W2ScAgO8 in #15 by DFT-r2SCAN → highest phonon frequency ω_max 919 1/cm, highest zone-center longitudinal optical phonon frequency 912 1/cm, average phonon frequency 368 1/cm, Θ_D from the first moment of the phonon DOS 707 K, largest phonon DOS gap 12 1/cm, vibrational zero-point energy 68.5 meV/atom
CuC10N4H4S4Cl2 in #2 by r²SCAN+rVV10 (remark: may be too low, without LO-TO splitting) → highest phonon frequency ω_max 3234 1/cm
BeHgS2 in #122 by DFT-r2SCAN → highest phonon frequency ω_max 567 1/cm, highest zone-center longitudinal optical phonon frequency 567 1/cm, average phonon frequency 265 1/cm, Θ_D from the first moment of the phonon DOS 508 K, largest phonon DOS gap 132 1/cm, vibrational zero-point energy 49.2 meV/atom
germanium disulfide in #122 by DFT-r2SCAN → highest phonon frequency ω_max 420 1/cm, highest zone-center longitudinal optical phonon frequency 420 1/cm, average phonon frequency 235 1/cm, Θ_D from the first moment of the phonon DOS 452 K, largest phonon DOS gap 98 1/cm, vibrational zero-point energy 43.8 meV/atom; vs measured: GeS2 (amorphous): Debye temperature 170 K (low-temperature limit)